Computed values

BiBrHg3S3Se in P63mc by an optimally tuned hybrid with spin-orbit coupling → calculated band gap Eg 2.19 eV
chromium germanide (CrGe3) in P6/mmm by r2SCAN meta-GGA → calculated band gap Eg 0.00 eV
lanthanum molybdenum nitride (LaMoN3) in R3c by r2SCAN meta-GGA → calculated band gap Eg 1.43 eV
zinc scandium sulfide (ZnSc2S4) in Imma by HSE06 hybrid DFT → calculated band gap Eg 2.09 eV [experimental value: ZnSc2S4 (spinel, Fd-3m): optical gap = 2.1 eV (optical absorption)]
nickel tungsten oxide (Ni2WO5) in P-1 by r2SCAN+rVV10 → calculated band gap Eg 1.84 eV
BF4Rb in Pnma by HSE06 hybrid DFT → calculated band gap Eg 10.33 eV
cadmium zinc telluride (Cd3ZnTe4) in P-43m by HSE06 hybrid DFT → calculated band gap Eg 1.71 eV
K2LiO9Sb3 in Pnn2 by HSE06 hybrid DFT → calculated band gap Eg 4.14 eV
Ca2OSe in Pnma by r2SCAN meta-GGA → calculated band gap Eg 3.03 eV
barium zirconium phosphide (Ba5Zr2P3) in Imma by r2SCAN meta-GGA → calculated band gap Eg 0.00 eV
lanthanum niobium fluoride (LaNbF7) in P21/c by r2SCAN+rVV10 → calculated band gap Eg 2.66 eV
barium magnesium tin selenide (BaMgSn2Se6) in P-62m by r2SCAN meta-GGA → calculated band gap Eg 0.46 eV